[PBEsol at r²SCAN's lattice] theta-alumina, nitrogen incorporated on the oxygen sublattice, net charge +2, oxygen site of coordination number 3, defect symmetry C1: N-O bond distance at the defect site = 1.385 Å